Calculated properties

- GaMg2PN4 [Pmn21, orthorhombic], oxygen-for-nitrogen substitution, 2a site (0, 0.66, 0.67), most favorable growth conditions for the defect: r2SCAN with HSE06 band edges energy of formation for net charge +1 with the electron chemical potential at the VBM -1.14 eV, energy of formation for net charge -1 with the electron chemical potential at the VBM 6.32 eV